First-principles data

PBEsol predicts that interstitial O at the Σ3 (111)[1-10] symmetric tilt grain boundary in CsCl-type NiAl (solute coverage of 1.76 nm⁻²) (remark: not checked against measurements) has a minimum E<sub>seg</sub> with respect to an equivalent bulk NiAl site (negative if bound) of -1.32 eV.